r2SCAN+rVV10 predicts that selenium on the sulfur site (Se_S) in Sc2BiS (R-3m, No. 166) (1 in 7) has a N(E) within ~0.4 eV of EF of 0.474 states/eV per atom.

PBEsol predicts that Ir2Ni3Cu3Al8 (P4mm) has a N(E) within ~0.4 eV of EF of 0.339 states/eV per atom.

r2SCAN predicts that hafnium on the titanium site (Hf_Ti) (next to 2 Al and 10 Ti) in Ti8Al (I4/mmm, No. 139) (1 in 24) has a N(E) within ~0.4 eV of EF of 1.215 states/eV per atom.

r2SCAN gives the neutral nitrogen self-interstitial (N_i) in Ni6In2N (P4/mmm, No. 123) (36-atom cell) a N(E) within ~0.4 eV of EF of 0.689 states/eV per atom.

PBEsol gives platinum on the palladium site (Pt_Pd) (next to 2 Pd, 6 Ru and 4 Ta) in Ta2Ru3Pd3 (Pmmm, No. 47) (1 in 12) a N(E) within ~0.4 eV of EF of 0.710 states/eV per atom.

PBEsol gives Zr4CoCu3 (Pmm2, No. 25) a N(E) within ~0.4 eV of EF of 0.989 states/eV per atom.

PBEsol gives MgIr2O6 (P42/mnm) a N(E) within ~0.4 eV of EF of 0.507 states/eV per atom.

HSE06 gives neutral antisite magnesium on the rhodium sublattice (Mg_Rh) in SrMg2Rh (R3m, No. 160) (32-atom cell) a N(E) within ~0.4 eV of EF of 0.456 states/eV per atom.

PBEsol predicts that neutral antisite cobalt on the iridium sublattice (Co_Ir) in W6IrCo (Pm-3, No. 200) (32-atom cell) has a N(E) within ~0.4 eV of EF of 1.076 states/eV per atom, a spin polarization near EF of -7.55 %, a total spin magnetic moment of the cell of 4.332 μB and a maximum local spin moment of 1.015 μB.

r2SCAN predicts that Pd3Au2In2 (R-3m) has a N(E) within ~0.4 eV of EF of 0.325 states/eV per atom.

r2SCAN+rVV10 gives magnesium on the indium site (Mg_In) in Zr6CoIn2 (P-62m, No. 189) (25% Mg) a N(E) within ~0.4 eV of EF of 1.066 states/eV per atom.

HSE06 predicts that a neutral vacancy on the aluminum sublattice (V_Al) (next to 5 Al, 4 Cu and 2 Ir) in Ir2Cu3Al5 (C2/m, No. 12) (30-atom cell) has a N(E) within ~0.4 eV of EF of 0.277 states/eV per atom.

r2SCAN gives the neutral lanthanum self-interstitial (La_i) in La2Y3ScTe6 (P-1, No. 2) (36-atom cell) a N(E) within ~0.4 eV of EF of 0.677 states/eV per atom.

HSE06 predicts that Mn substituting for W (6-fold site) in Zr3W3Al2C4 (P-3m1) (1 in 12) has a N(E) within ~0.4 eV of EF of 0.272 states/eV per atom, a spin polarization near EF of 2.01 %, a total spin magnetic moment of the cell of 2.055 μB and a maximum local spin moment of 3.309 μB.

HSE06 predicts that indium on the silver site (In_Ag) (next to 5 Ag and 5 Sc) in Sc2AuAg3 (P4mm, No. 99) (1 in 12) has a N(E) within ~0.4 eV of EF of 0.252 states/eV per atom.

HISS predicts that LaYRh2Ge4 (C2/m) has a N(E) within ~0.4 eV of EF of 0.271 states/eV per atom.

PBEsol gives neutral hydrogen at an interstitial site (H_i) in CrAl8 (I4/mmm, No. 139) (27-atom cell) a N(E) within ~0.4 eV of EF of 0.523 states/eV per atom, a spin polarization near EF of -5.74 %, a total spin magnetic moment of the cell of 7.064 μB and a maximum local spin moment of 2.205 μB.

r2SCAN gives Pb substituting for Ag (site 2 of 3) in Ag5Cu3 (P4/mmm) (1 in 20) (remark: doubtful) a N(E) within ~0.4 eV of EF of 0.297 states/eV per atom.

r2SCAN gives TaSe2 (R-3m) a N(E) within ~0.4 eV of EF of 0.466 states/eV per atom.

r2SCAN predicts that gold on the copper site (Au_Cu) in Sr2Cu2Zn (C2/m, No. 12) (1 in 14) has a N(E) within ~0.4 eV of EF of 0.500 states/eV per atom.

r2SCAN+SOC predicts that LaIrZn (Pnma, No. 62) has a N(E) within ~0.4 eV of EF of 0.514 states/eV per atom.

BEEF-vdW gives arsenic on the silicon site (As_Si) in Co2AlSi2 (P-3m1, No. 164) (1 in 18) a N(E) within ~0.4 eV of EF of 0.337 states/eV per atom.

HSE06 predicts that a neutral H interstitial in Mo5RuPtAl (Pmm2) (32-atom cell) has a N(E) within ~0.4 eV of EF of 0.455 states/eV per atom.

HISS+SOC gives Zr2Ta2MoC5 (Cm, No. 8) a N(E) within ~0.4 eV of EF of 0.225 states/eV per atom.